crystal; method; cohesive energy E_coh from ACFDT-RPA [eV/atom]
half-Heusler MgCuSn; the RPA on formation and cohesion (on PBEsol's orbitals); 2.77